Computed values

At the CCSD(T)//PBE0-D3(BJ) level, the gas-phase reaction BMe2(iPr) → BHMe2 + propene (remark: the same calculation in ωB97M-V missed its lab check) shows an activation enthalpy at 298 K (one step) of 136.0 kJ/mol.

At the ωB97M-V//PBE0-D3(BJ) level, the gas-phase reaction SiMe3(OEt) + NH3 → SiMe2(NH2)(OEt) + CH4 (remark: not checked against measurements; the barrier from the reactants' complex may be much higher) shows an activation enthalpy at 298 K (one step, from separated reactants) of 195.7 kJ/mol, a Gibbs energy of activation at 298 K and 1 bar (one step, from separated reactants) of 241 kJ/mol, a Gibbs energy of activation at 500 K and 1 bar (one step, from separated reactants) of 272 kJ/mol and a Gibbs energy of activation at 700 K and 1 bar (one step, from separated reactants) of 302 kJ/mol.